Computed values

orthorhombic HfIrNiPt (space group Pmmm) | r2SCAN | logarithmic derivative of the magnetic moment with respect to volume 1.46 | bulk modulus (K) 243 GPa
tetragonal Co8Ge (space group I4/mmm) | r2SCAN | logarithmic derivative of the magnetic moment with respect to volume 0.46 | bulk modulus (K) 187 GPa
La2MnCuAs2O2 (space group P-4m2) | r2SCAN | logarithmic derivative of the magnetic moment with respect to volume 0.28 | bulk modulus (K) 76.5 GPa
hexagonal Hf3MnTe2Zr3 (space group P-62m) | r2SCAN | logarithmic derivative of the magnetic moment with respect to volume 2.42 | bulk modulus (K) 112 GPa
monoclinic CoHfSi2Zr (space group C2/m) | r2SCAN | logarithmic derivative of the magnetic moment with respect to volume 2.56 | bulk modulus (K) 166 GPa
monoclinic CoCuOS (space group P21/m) | r2SCAN | logarithmic derivative of the magnetic moment with respect to volume 0.13 | bulk modulus (K) 40.7 GPa
CaRhPd (space group Imma) | r2SCAN | logarithmic derivative of the magnetic moment with respect to volume 8.48 | bulk modulus (K) 118 GPa
Ag2MnO2(PO4) (space group C2/m) | r2SCAN+U | logarithmic derivative of the magnetic moment with respect to volume 0.55 | bulk modulus (K) 68.9 GPa